Computed values

Compound  Space group  System  Functional  Result
anatase-type ZrO2  I41/amd, No. 141  -1% (001) biaxial strain  r2SCAN meta-GGA  strain energy 2.341 meV/atom; average in-plane normal stress (+ tensile, − compressive) -2.620 GPa
ordered Sc2Se1.5Te1.5  C2, No. 5  shear strain of +3.6% between the [010] and [001] directions  PET-OMAD-S (machine-learned potential)  strain energy 2.357 meV/atom; tangential stress 0.878 GPa
ordered MgSe0.75Te0.25  Cm, No. 8  +3% (001) biaxial strain  PET-MAD-S 1.6 (machine-learned potential)  strain energy 9.254 meV/atom; average in-plane normal stress (+ tensile, − compressive) 1.739 GPa
Li2TiWO6  R3, No. 146  under uniaxial strain of +2.4% in the [0001] direction  DFT (PBE)  strain energy 3.334 meV/atom; uniaxial tensile stress (negative in compression) 4.458 GPa